Formula & Symmetry & Functional & Remark & Result & measured \\
\hline
orthorhombic PbO & No. 64 & r2SCAN+rVV10 & - & formation energy per atom -1.24 eV atom⁻¹ & PbO (litharge, P4/nmm): formation enthalpy = -217.3 kJ/mol (298 K) \\
monoclinic Sc$_{5}$YSb$_{6}$ & No. 12 & r2SCAN+rVV10 & - & small-sphere absorption in water over the 400–700 nm range 13 μm²/μm³; small-sphere absorption in water over the 700–1350 nm range 4.4 μm²/μm³ & - \\
tetragonal Ni$_{9}$CoZr$_{2}$ & No. 123 & r²SCAN & - & formation energy per atom -0.23 eV atom⁻¹ & - \\
HgH2SeBr2 & Cmc21 & r2SCAN+rVV10 & - & formation energy per atom -0.27 eV atom⁻¹ & - \\
monoclinic PaLi$_{2}$K$_{2}$Te$_{4}$ & No. 12 & r2SCAN+rVV10 & - & closest Li–Te contact distance 2.75 Å; closest Pa–Te contact distance 3.09 Å; closest K–Te contact distance 3.56 Å & - \\
tetragonal Ni$_{4}$Zr$_{3}$Sb$_{2}$As$_{2}$ & No. 121 & r²SCAN & - & compression modulus 122 GPa & - \\
C11H11CuN3O8 & P-1 & r2SCAN+rVV10 & - & closest O–H contact distance 0.98 Å; closest N–H contact distance 1.05 Å; closest C–H contact distance 1.08 Å; closest O–N contact distance 1.23 Å; closest C–O contact distance 1.24 Å; closest C–N contact distance 1.32 Å & - \\
HfRu2IrB & P4/mmm & r²SCAN & - & theoretical bandgap 0.00 eV & - \\
LiBaLaBr6 & P-31c & r2SCAN+rVV10 & - & energy separation ΔE to the next valence band 0.00 eV & - \\
trigonal NiCdHgF$_{6}$ & No. 163 & r2SCAN+U & - & principal EFG component V$_{zz}$ at the F site -8.60 ×10²¹ V/m²; asymmetry parameter of the electric field gradient at F 0.41 & - \\
trigonal Sm$_{2}$O$_{2}$Se & No. 164 & HSE06 & 4f levels left out & theoretical bandgap 3.11 eV & - \\
monoclinic Nb$_{4}$La$_{6}$Sr$_{5}$O$_{24}$ & No. 15 & r²SCAN & - & avg. Bader charge (Sr) 1.61 e; avg. Bader charge (La) 2.15 e; avg. Bader charge (Nb) 2.83 e; avg. Bader charge (O) -1.34 e & - \\
monoclinic C$_{17}$H$_{17}$NO$_{2}$S & No. 4 & r2SCAN with spin–orbit coupling & - & spin splitting of the valence band 0.00 meV; conduction-band spin splitting Δ$_{c}$ 0.00 meV & - \\
Ag3MoBr6Cl2 & C2/m & r2SCAN+U+rVV10 & - & closest Ag–Cl contact distance 2.49 Å; closest Mo–Br contact distance 2.60 Å & - \\
orthorhombic RhSr$_{3}$Sb$_{2}$ & No. 62 & r2SCAN+rVV10 & - & resistivity × MFP, worst axis 524 ×10⁻¹⁶ Ω m² & - \\
Ca2CoPtN & P4/mmm & r²SCAN & - & density of states at the Fermi energy including spin-orbit interaction 0.02 per eV per atom; cohesive energy E$_{c}$ including the spin-orbit interaction 4.49 eV atom⁻¹ & - \\